Computed values

| formula | symmetry | functional | lattice parameter a [Å] | c lattice constant [Å] | crystallographic density Dx [g cm⁻³] | average distance from each atom to its closest neighbor [Å] | minimum interatomic distance [Å] |
|---|---|---|---|---|---|---|---|
| trigonal AgCo2Ru | No. 156 | DFT-r2SCAN | 2.650 | 8.703 | 10.25 | 2.502 | 2.409 |